Computed values

InGaZnO4 in the amorphous state, In atom (with a share of the trapped electrons; neighbours O at 2.19, 2.45 and 2.45 Å; nearest metal Ga at 2.81 Å; 2.55 Å from the defect) at an O vacancy holding one H (charge -1; as H on metal; the missing O was bonded to 1 Ga and 2 Zn; nearest metals Ga at 1.8 Å, Zn at 2.1 Å, In at 2.5 Å, Zn at 3.0 Å and Zn at 3.4 Å) by DFT-r2SCAN (remark: such values missed their lab check, which had only other elements; a learned potential made the glass; metals trap two of the electrons, and in HSE06 such forms are almost never as stable as charge +1; includes a lasting rearrangement of the glass) → quadrupole coupling constant C_Q of ¹¹⁵In -384 MHz, quadrupolar asymmetry parameter ηQ 0.21